Computed values

Crystal	Space group	System	Functional	Bond distance r_Si–Sn (bond with the largest elongation, shear strain 17.5%) [Å]	Bond distance r_Si–Sn (bond with the largest elongation, shear strain 21%) [Å]	Bond distance r_Si–Sn (bond with the largest elongation, shear strain 24.5%) [Å]	Bond distance r_Si–Sn (bond with the largest elongation, shear strain 28%) [Å]	Bond distance r_Si–Sn (bond with the largest elongation, shear strain 31.5%) [Å]	Bond distance r_Si–Sn (bond with the largest elongation, shear strain 35%) [Å]
Si	Fd$\bar{3}$m	ordered Sn-for-Si substitution (1 per 32 Si sites), neutral Si$_{31}$Sn supercell, space group I$\bar{4}$3m, (111)[11$\bar{2}$] shear, all other stress components relaxed	r2SCAN meta-GGA	2.579	2.590	2.602	2.616	2.635	2.659